Calculated properties

Calculations on Cl substituting for Al at the coincidence θ-CuAl2–TaN interface (Al-terminated CuAl2(001), N-terminated WC-type TaN(0001)) (preferred site, area per solute 1.08 nm², surface cell ratio 3:15, relative rotation 15°, residual TaN strain 0.1% / -3.7%) with r²SCAN (remark: an idealized interface, with no sites tried inside the TaN) yield a shortest Cl-Al distance from the solute of 2.31 Å, a shortest Cl-N distance from the solute of 2.92 Å and a volume of the Voronoi polyhedron around the Cl solute of 18.8 Å³.